Computed values

With SOGGA, we obtain for Ag5Al2(110) in I4/mmm (10.8 Å thick) a density of states within about 0.2 eV of the Fermi level of 0.343 states/eV per atom.
With DFT-HSE06, we obtain for Pb3CdSSe3(010) in Cm (6.3 Å thick) an ionization energy of 5.0 eV.
Calculations on the (111) surface of Mg2C in Fm-3m (15.7 Å film) with DFT-PBEsol yield an electron affinity of 2.2 eV.
With DFT-PBEsol, we obtain for ScAu5(010) in C2/m (4.1 Å thick) a surface energy of 1.3 J/m².
Calculations on a Na-for-Hg substitution (Na_Hg) in CuHg2GaSe4 in I-42m (1 of 8 replaced) with DFT-HSE06 (remark: doubtful: it includes the strain energy of another functional's geometry) yield a substitution energy of -0.4 eV.
Calculations on ScRhSi3 in Cmmm with DFT-r2SCAN yield a density of states within about 0.4 eV of the Fermi level of 0.404 states/eV per atom.
With DFT-PBEsol, we obtain for a Sb-for-Sn substitution (Sb_Sn) in La3Pd2NiSn3 in P31m (1 of 9 replaced) a substitution energy of 0.0 eV.
Calculations on Ag3Cu2 in R-3m with EAM (force field) yield an elastic constant C44 of 30.99 GPa, a Poisson's ratio (Hill average) of 0.366, a longitudinal speed of sound in a polycrystal of 4.004 km/s, a transverse speed of sound in a polycrystal of 1.838 km/s and an elastic Debye temperature of 248.1 K.
With DFT-HSE06, we obtain for SrGa2Al(001) in Pnma (5.7 Å thick) a density of states within about 0.2 eV of the Fermi level of 0.336 states/eV per atom.
Calculations on Sr2CN2F2(11-20) in P-3m1 (6.0 Å thick) with HISS yield a theoretical smallest direct gap of 3.952 eV.
Calculations on a Bi-for-S substitution (Bi_S) (next to 1 Ge) in Sr2ZnGe2OS6 in P-42_1m (1 of 12 replaced) with DFT-r2SCAN yield a lattice constant a of 9.491 Å, a lattice constant c of 6.346 Å, a mean distance from the doped site to its nearest neighbour of 2.583 Å and a change in volume per atom of 3.162 %.
With HSE06+D3(BJ), we obtain for a P-for-S substitution (P_S) (site 3 of 6) in TiSn3S6Te2 in P3m1 (1 of 24 replaced) (remark: doubtful: it includes the strain energy of another functional's geometry) a substitution energy of 1.7 eV.
With r2SCAN+SOC, we obtain for PtSnTe(100) in Pca2_1 (9.7 Å thick) a density of states within about 0.2 eV of the Fermi level of 0.306 states/eV per atom.
With MACE-MPA-0 (machine-learned potential), we obtain for CoNi2 in C2/c a volume of 11 Å³ per atom.
Calculations on VMo4Si10 in I4/mmm with DFT-PBEsol yield an elastic constant C33 of 501.7 GPa, an elastic constant C44 of 206.7 GPa and a Poisson's ratio (Hill average) of 0.171.
Calculations on Ba2SrV3O9 in P-3m1 with MACE-MPA-0 (machine-learned potential) yield a volume of 13 Å³ per atom.
Calculations on a N-for-B substitution (N_B) in LaMn2BSi2 in P4/mmm (1 of 4 replaced) with DFT-PBEsol yield a substitution energy of -0.6 eV.
With DFT-r2SCAN, we obtain for Ta3W2Mo2(100) in P-1 (8.1 Å thick) a density of states within about 0.2 eV of the Fermi level of 0.760 states/eV per atom.
With DFT (LDA), we obtain for a neutral Mo vacancy (Vac_Mo) in MoVSe4 in P-6m2 (24-atom host supercell) a density of states within about 0.4 eV of the Fermi level of 0.621 states/eV per atom, a spin polarisation near the Fermi level of -7.78 %, a net spin moment of the cell of 3.534 μB and a largest spin moment on one atom of 1.105 μB.
Calculations on Ag2Cd4Tl2S7Cl in Cm (small pair separation) with MACE-MPA-0 (machine-learned potential) yield an interaction energy of the pair (negative for attraction) of -0.369 eV.
Calculations on Zr3S2Te2Se2 in P1 with rev-vdW-DF2 yield a volume of 26 Å³ per atom.
With DFT-r2SCAN, we obtain for a neutral Nb vacancy (V_Nb) (site 6 of 6) in Nb8As3P5 in Amm2 (32-atom host supercell) a mean outward shift of the defect site's first shell of neighbours of -0.015 Å and a largest shift of a host atom of 0.088 Å.
With DFT-HSE06, we obtain for Sc4ZrRh5(110) in P4/mmm (9.1 Å thick) a theoretical band gap of 0.0 eV.
With DFT-r2SCAN, we obtain for Hf substituting for La (next to 3 Pt) in La8IrPt5 in I-4 (6.25% Hf) a lattice constant a of 9.035 Å, a lattice constant c of 9.276 Å, a mean distance from the doped site to its 3 nearest neighbours of 2.771 Å and a change in volume per atom of -0.872 %.
With DFT-HSE06, we obtain for CdHg2Zn2Te5(100) in I-4m2 (6.7 Å thick) an electron affinity of 3.7 eV.
With DFT-r2SCAN, we obtain for the (001) surface of USb in Fm-3m (12.2 Å film) (remark: doubtful: the run may have ended in a false, metastable or unconverged electronic or spin state) a surface energy of 0.9 J/m².
Calculations on a neutral Se vacancy (site 2 of 6) in Sn5S4Se6 in P3m1 (45-atom cell, from the pure elements) with PET-OMat-S+D3(BJ) (machine-learned potential) yield a formation energy of 1.3 eV.
Calculations on AgTaS3 in Cmcm with r2SCAN-L yield a density of states within about 0.4 eV of the Fermi level of 0.044 states/eV per atom.
With DFT-r2SCAN, we obtain for Mn2CoNi in C2/m a density of states within about 0.4 eV of the Fermi level of 1.248 states/eV per atom, a shear modulus (Hill average) of 139.1 GPa, a Young's modulus (Hill average) of 360.3 GPa, a highest zone-centre vibration of the computed cell of 326.7 cm⁻¹, a Poisson's ratio (Hill average) of 0.295 and a longitudinal speed of sound in a polycrystal of 7.182 km/s.
Calculations on a film with its surfaces parallel to the (110) planes of Cs2Rh2NiS4 (around 8 Å in thickness, indices relative to the ordered structure's axes, outermost S exchanged for Se) with BEEF-vdW yield a magnetic moment of 0.1 μB per atom.
With DFT-r2SCAN, we obtain for Sc4Y4As4Bi3Sb in R3m an energy of mixing from ScYAsSb and ScYAsBi in the R3m structure of 0.860 meV/atom.
Calculations on the (11-20) surface of InGa2AlO6 in R-3 (5.2 Å film) with DFT (LDA) (remark: doubtful: it includes the strain energy of another functional's geometry) yield a surface energy of 1.7 J/m².